With PBEsol, we obtain for Ta5W4Zn [P4/mmm] a density of states within about 0.2 eV of the Fermi level of 0.670 states/eV per atom, a shear modulus (Hill average) of 78.28 GPa, a Young's modulus (Hill average) of 211.7 GPa, an elastic constant C11 of 341.5 GPa, an elastic constant C12 of 207.9 GPa and an elastic constant C13 of 176.8 GPa.
With TM, we obtain for the (101) surface of Ta5Pd [P4/mmm] (12.4 Å film) a density of states within about 0.2 eV of the Fermi level of 0.910 states/eV per atom.